Calculated properties

At the HSE06 level, a Ga dangling bond (backed by three N) with added H near the interface of SiO2 on the polar faces of GaN (0.7 Å into the GaN from interface 1, the Ga face, (0001), of GaN against SiO2) (remark: one site in one model; a metastable level; a lower structure may be missing; the passivant doesn't stay bonded at the defect; the defect moves or rebonds away from this site; this method missed its lab check) shows a (+1/0) charge transition level above the VBM of GaN of 0.76 eV.